DFT results

r2SCAN+rVV10 run on rubidium lithium indium bromide Rb2LiInBr6 (space group No. 225) finished: Br NQR frequency ν_NQR (highest line) = 98.8 MHz
r2SCAN+U run on lanthanum zinc titanium oxide LaZn3Ti4O12 (space group No. 204) finished: O NQR frequency ν_NQR (highest line) = 0.364 MHz
DFT (r2SCAN) run on potassium sodium indium hydride K2NaInH6 (space group No. 225) finished: H NQR frequency ν_NQR (highest line) = 0.026 MHz
DFT (r2SCAN) run on cesium strontium neptunium oxide Cs2SrNpO6 (space group No. 225) finished: O NQR frequency ν_NQR (highest line) = 0.796 MHz